Calculated properties

Crystal	Symmetry	Method	Surface energy γ [J m-2]
hexagonal ReV$_{3}$Hf$_{2}$(11$\bar{2}$3)	P6$_{3}$/mmc	r2SCAN	2.81
tetragonal LiSc$_{5}$Hf$_{2}$As$_{8}$O$_{32}$(100)	I$\bar{4}$2m	r2SCAN	1.01